Compound	Case	Functional	Remark	Vertical level for charge 0 → -1 above the VBM of orthorhombic HfO2 [eV]	E_relax after vertical transition (0 → -1) [eV]	Vertical level for charge -1 → 0 above the VBM of orthorhombic HfO2 [eV]	E_relax after vertical transition (-1 → 0) [eV]	Configuration-coordinate difference ΔQ between the 0 and -1 charge states [amu^½ Å]
interstitial-type H defect near the interface of an orthorhombic HfO2(100) layer on non-crystalline SiO2	depth 3.5 Å in o-HfO2 (from interface 1), 1 O neighbours at q = +1, 3 Hf neighbours at q = -1	DFT-HSE06	one site in one model; a metastable level; the H stays a proton, with its electrons on the stack's own atoms; this method missed its lab check; includes rebonding	6.00	3.55	0.78	1.67	5.2